First-principles data

[r2SCAN] InGaZnO4 in the amorphous state, O atom (bonded to 1 In, 1 Ga and 2 Zn; 3.02 Å from the defect) at an O vacancy holding one H (charge -1; as H on metal; the missing O was bonded to 1 In and 3 Ga; nearest metals Ga at 2.0 Å, Ga at 2.2 Å, Ga at 2.5 Å, In at 2.5 Å and In at 2.9 Å) (remark: such values missed their lab check; a learned potential made the glass; metals trap two of the electrons, and in HSE06 such forms are almost never as stable as charge +1): quadrupole coupling C_Q of ¹⁷O = 3.01 MHz, field-gradient asymmetry η = 0.61